{"compound": "Ge(111), with one H on each top Ge atom", "system": "etch step (*Ge)3GeCl + Cl2(g) → (*Ge)2GeCl2 + *GeCl (Cl2 breaking the Ge-Ge back bond), 1.25 nm² cell", "method": "HSE06-D3(BJ)//r2SCAN+rVV10 with a ωB97M-V cluster correction", "remark": "r2SCAN+rVV10 missed its lab check on barriers; a ligand bridges two atoms, which the equation doesn't show; a lower path may exist; other bonds change too", "E_a (reverse) [eV]": 1.58}